Computed values

MoCu2O4 (#2) was studied in r2SCAN+U, where its density equals 5.47 g/cm³ and its energy above competing phases equals 26 meV/atom.

TiLaN2 (#62) was studied in DFT (PBEsol), where its density equals 6.72 g/cm³, its energy above competing phases equals 30 meV/atom and its states at Fermi level equals 0.39 per eV per atom.

Within r2SCAN+rVV10, Be2N3H3B2F4 (#146) is found to have a density of 1.87 g/cm³, an energy above competing phases of 16 meV/atom and a cohesive energy of 5.24 eV/atom.

Within DFT (r2SCAN), Heusler Co2ZrSn (Fm-3m) is found to have a density of 8.87 g/cm³, an energy above competing phases of -39 meV/atom, a cohesive energy of 5.00 eV/atom and a states at Fermi level of 0.19 per eV per atom. Measurements on it find a density of 8.99 g/cm³ (AlCu2Mn type, X-ray density).

Within DFT (r2SCAN), Be3SiAs2Se2 (#115) is found to have a density of 4.17 g/cm³, an energy above competing phases of 10 meV/atom and a cohesive energy of 3.96 eV/atom.

Within r2SCAN+U, NiBa2TeO6 (#166) is found to have a density of 6.61 g/cm³ and an energy above competing phases of -36 meV/atom.

Ga2LiAsTe2 (#36) was studied in r2SCAN+rVV10, where its density equals 4.93 g/cm³, its energy above competing phases equals 33 meV/atom and its cohesive energy equals 3.22 eV/atom.

Within r2SCAN+rVV10, BeZn2MgS4 (#121) is found to have a density of 3.25 g/cm³, an energy above competing phases of 36 meV/atom and a cohesive energy of 3.86 eV/atom.

Within DFT (r2SCAN), Be2Ge3O8 (#31) is found to have a density of 5.41 g/cm³, an energy above competing phases of 44 meV/atom and a cohesive energy of 5.37 eV/atom.

Within DFT (r2SCAN), beta-gallia is found to have a density of 5.93 g/cm³, an energy above competing phases of -335 meV/atom and a cohesive energy of 4.93 eV/atom. In the lab, it shows a density of 5.9 g/cm³ (β) and a cohesive energy of 4.94 eV per atom (heats of formation).

Within DFT (r2SCAN), CdCs2GeI6 (#225) is found to have a density of 4.74 g/cm³, an energy above competing phases of 37 meV/atom and a cohesive energy of 2.41 eV/atom.

Within DFT (r2SCAN), CuSbTe2 (P3m1) is found to have a density of 6.41 g/cm³ and a cohesive energy of 2.82 eV/atom.

Zr5Al2SiN (Cc) was studied in DFT (r2SCAN), where its density equals 5.68 g/cm³, its energy above competing phases equals 52 meV/atom, its cohesive energy equals 5.93 eV/atom and its states at Fermi level equals 0.46 per eV per atom.

Within DFT (r2SCAN), RuTiMgS4 (#74) is found to have a density of 3.82 g/cm³, an energy above competing phases of 130 meV/atom, a cohesive energy of 4.66 eV/atom and a states at Fermi level of 0.25 per eV per atom.

Within DFT (r2SCAN), thallium antimony sulfide (#2) is found to have a density of 5.64 g/cm³, an energy above competing phases of 14 meV/atom and a cohesive energy of 3.04 eV/atom. Measurements on TlSbS2 (weissbergite, P-1) find a density of 5.79 g/cm³.

Within r2SCAN+rVV10, BaGeO7Te2 (#5) is found to have a density of 6.09 g/cm³ and a cohesive energy of 4.60 eV/atom.

Within rev-vdW-DF2, Mo6ZrO20 (#2) is found to have a density of 4.22 g/cm³.

Within DFT (r2SCAN), Sr4TaO6 (I4/mcm) is found to have a density of 6.00 g/cm³, an energy above competing phases of 93 meV/atom, a cohesive energy of 5.92 eV/atom and a states at Fermi level of 0.12 per eV per atom.

Within r2SCAN+rVV10, Nb2TiSb (#131) is found to have a density of 8.19 g/cm³, an energy above competing phases of 27 meV/atom, a cohesive energy of 5.70 eV/atom and a states at Fermi level of 0.99 per eV per atom.

Within DFT (PBEsol), BeFeGe (#107) is found to have a density of 7.29 g/cm³ and an energy above competing phases of 41 meV/atom.

HfBaSe3 (#194) was studied in r2SCAN+U, where its density equals 6.37 g/cm³ and its energy above competing phases equals 70 meV/atom.

NaTaSe2 (P63/mmc) was studied in DFT (r2SCAN), where its density equals 7.45 g/cm³, its energy above competing phases equals -5 meV/atom and its cohesive energy equals 4.62 eV/atom.

Mn2BaGe2 (#139) was studied in DFT (r2SCAN), where its density equals 5.94 g/cm³, its energy above competing phases equals -60 meV/atom, its cohesive energy equals 3.74 eV/atom and its states at Fermi level equals 0.18 per eV per atom.

Within DFT (r2SCAN), VTaSi4 (#181) is found to have a density of 7.03 g/cm³, an energy above competing phases of 32 meV/atom, a cohesive energy of 5.65 eV/atom and a states at Fermi level of 0.45 per eV per atom.